Computed values

According to DFT (r2SCAN), In replacing Hf (In(Hf)) in HZO [Cmmm] has a Bader charge of the In atom in charge state +1 of 1.98 e.
At the r2SCAN+rVV10 level, a top In atom (originally bonded to 3 O and 3 F) carrying 2 N2H4 on In2O3(111) (bixbyite, Ia-3, fluorinated surface, 3.4 F/nm²) (A = 1.78 nm² per surface cell) (remark: a state may be metastable) shows an In Bader charge of 1.93 e, a total Bader charge of the ligands of 0.33 e, an outward displacement Δz of the indium atom of 0.41 angstrom, a bond length from the In atom to its nearest bonded surface atom of 2.13 angstrom and a remaining back-bond count of the In atom to the surface of 4.